Calculated properties

1. S substituting for Ni at the Σ5 (310)[001] symmetric tilt grain boundary in fluorite NiSi2, one solute atom per 0.92 nm²: RPBE (remark: not checked against measurements; the solute relaxes over 1 Å off that site) solute binding energy at the most stable site relative to a substitutional site in bulk NiSi2, negative if bound -2.23 eV
2. Si substituting for Ni at the metastable form of the coincidence interface of Si-terminated NiSi2(111) with O-terminated α-quartz SiO2(0001), one antisite atom per 0.88 nm², matched at 7:4 surface cells, rotated by 19.1°, SiO2 strained by 2.4% and 2.4%: DFT (PBEsol) (remark: not checked against measurements; an idealized interface, with no sites tried inside the SiO2; the partner has distorted; the clean interface may be only metastable) solute binding energy at the most stable site relative to a substitutional site in bulk NiSi2, negative if bound -2.67 eV